According to r2SCAN meta-GGA, the (110) surface of Mn2PdPt in Cmmm has an E_surf of 1.66 J/m2.
At the DFT (PBEsol) level, the (001) surface of LaCoC in P42/mmc (no spin) shows an E_surf of 1.45 J/m2.
According to r²SCAN+rVV10, a (010) slab of MgAuAs in Pnma has an E_surf of 0.44 J/m2.
At the r2SCAN meta-GGA level, a (11-20) slab of Mn₃Cu₄Si in P-6m2 shows an E_surf of 1.44 J/m2.
According to r2SCAN meta-GGA, a (01-12) slab of La₂Pd₁₇ in R-3m has an E_surf of 1.56 J/m2.
At the r2SCAN meta-GGA level, a (100) slab of skutterudite CoAs₃ (spin-paired calculation) shows an E_surf of 1.18 J/m2.
At the r2SCAN meta-GGA level, the (11-24) surface of LiSr2HgSnBi in P3m1 shows an E_surf of 0.64 J/m2.
At the r2SCAN meta-GGA level, a (010) slab of CsScO₂ in Cmce shows an E_surf of 0.16 J/m2.
According to r²SCAN+rVV10, the (110) surface of Hg2PoTe in Cmmm has an E_surf of 0.13 J/m2.
According to r2SCAN meta-GGA, a (111) slab of Rb₂ScInF₆ in Fm-3m (remark: perhaps lowered by a distortion) has an E_surf of 0.34 J/m2.
At the r²SCAN+rVV10 level, the (10-10) surface of cinnabar-type HgSe in P3221 shows an E_surf of 0.32 J/m2.
According to r2SCAN meta-GGA, the (0001) surface of YCuS2 in P3m1 (remark: may be polar) has an E_surf of 0.50 J/m2.
At the r2SCAN meta-GGA level, a (310) slab of Cu₈O₁₁ in Fdd2 shows an E_surf of 1.62 J/m2.
According to r²SCAN+rVV10, a (203) slab of K₃TiTe₃ in Cmce has an E_surf of 0.28 J/m2.
At the r2SCAN meta-GGA level, a (0001) slab of BaAgAs in P-6m2 shows an E_surf of 0.79 J/m2.
At the r²SCAN+rVV10 level, a (100) slab of Tl₂Re₃Cl₁₈ in P1 (remark: may be polar) shows an E_surf of 0.16 J/m2.
At the r2SCAN meta-GGA level, a (012) slab of LiAlH₄ in Pnc2 shows an E_surf of 0.51 J/m2.
According to r2SCAN meta-GGA, a (001) slab of Y₂Fe₃CoGe₄ in P-4m2 has an E_surf of 1.57 J/m2.
According to r2SCAN meta-GGA, the (01-12) surface of Li4Pm2TlAl in R-3m has an E_surf of 0.98 J/m2.
At the r2SCAN meta-GGA level, a (210) slab of rock-salt BeO (remark: perhaps lowered by a distortion) shows an E_surf of 0.47 J/m2.
According to r2SCAN meta-GGA, the (111) surface of Be3SiB2 in Pn-3m has an E_surf of 1.36 J/m2.
According to r2SCAN meta-GGA, the (103) surface of MnPdZn in P4/mmm has an E_surf of 1.41 J/m2.
At the r²SCAN+rVV10 level, the (01-18) surface of MgSn2Sb2 in R-3m shows an E_surf of 0.51 J/m2.
At the r2SCAN meta-GGA level, a (001) slab of LaMnSiB₃ in I4/mmm shows an E_surf of 1.75 J/m2.
According to r2SCAN meta-GGA, the (100) surface of Fe2GeO5 in P2/m has an E_surf of 0.79 J/m2.
At the r²SCAN+rVV10 level, a (010) slab of NaHgAs in Fddd (remark: may be polar) shows an E_surf of 0.91 J/m2.
At the r2SCAN meta-GGA level, a (310) slab of Mn₃SnB in Pm-3m shows an E_surf of 1.48 J/m2.
According to r2SCAN meta-GGA, the (001) surface of HfWSi in Pnma has an E_surf of 2.67 J/m2.
At the r2SCAN meta-GGA level, a (110) slab of MgCdZn₂O₄ in I-42m shows an E_surf of 1.16 J/m2.
According to r²SCAN+rVV10, a (0001) slab of K₃Ag₃P₂ in R-3m has an E_surf of 0.38 J/m2.
According to r²SCAN+rVV10, a (02-21) slab of Cs₂NaMo₃O₉F₃ in R3 has an E_surf of 0.52 J/m2.
At the r2SCAN meta-GGA level, the (100) surface of YVO4 in P21/c shows an E_surf of 0.59 J/m2.